Calculated properties

## Hf$_3$TiN$_4$ [R$\bar{3}$m, rhombohedral]
phonons alone in r2SCAN, at 300 K results
r2SCAN electron mean free path at 300 K: 3.9 nm

## La$_4$Pt$_3$ [R$\bar{3}$c, rhombohedral]
phonons alone in r2SCAN, at 300 K results
r2SCAN electron mean free path at 300 K: 2.0 nm

## Ni$_3$B [Pnma, orthorhombic]
phonons alone in r2SCAN, at 300 K results
r2SCAN electron mean free path at 300 K: 6.6 nm

## CoPt$_3$Bi$_8$ [P2/m, monoclinic]
phonons alone in r2SCAN, at 300 K results
r2SCAN electron mean free path at 300 K: 13.6 nm